DFT results

A top Al atom (originally bonded to 2 O and 2 F) carrying 2 Me2amd (the surface has 2 F fewer; Me2amd = N,N'-dimethylacetamidinate) on amorphous Al2O3 with 7.2 F per nm² (1.11 nm² cell) was studied in r2SCAN+rVV10 (remark: crowded by its periodic images; one patch of a glass that a learned potential made; the surface is metastable, as it has a lower form), where its Al Bader charge equals 2.56 e, its total Bader charge on the ligands equals -1.62 e, its outward displacement of the Al atom equals 0.71 angstrom, its smallest bond length linking the aluminum atom to the surface equals 1.84 angstrom and its no. of Al-surface bonds left equals 2.